DFT results

| crystal | space group | system | functional | remark | result | experimental value |
|---|---|---|---|---|---|---|
| IrMoTi2Si4 | No. 6 | (001) in-plane biaxial strain of -4.5%, no out-of-plane cell relaxation | DFT-PBE | - | energy relative to the unstrained cell 84.38 meV/atom; mean in-plane stress, positive in tension -23.23 GPa | - |
| SnGeSi | No. 44 | under biaxial strain of -0.8% in the (100) plane | DFT-PBEsol | - | density of states within about 0.2 eV of the Fermi level 0.075 states/eV per atom; energy relative to the unstrained cell 1.362 meV/atom; mean in-plane stress, positive in tension -1.056 GPa | - |
| BiPbZn2 | No. 6 | - | DFT-PBEsol | - | bulk modulus 58 GPa | - |
| NaFeO2 | C2/m | -2% biaxial strain in the (001) plane | DFT-PBEsol | - | largest spin moment on one atom 3.461 μB; energy relative to the unstrained cell 7.708 meV/atom | unstrained NaFeO2 (β, Pna21): ordered moment = 4.2 μB (for Fe, 290 K) |
| AlGaIn2O6 | No. 187 | - | PBE0@PBE | - | computed band gap 4.2 eV | - |
| Zr2HfN3 | No. 139 | - | SevenNet-0 (machine-learned potential) | - | bulk modulus 267 GPa | - |
| Ti2ZrPb3O9 | No. 6 | under uniaxial strain of -0.8% in the [001] direction | DFT-PBEsol | - | computed band gap 2.0 eV | - |
| SrPb3 | Pm-3m | - | SCAN | doubtful | mean Fermi velocity 5.520 10⁵ m/s | - |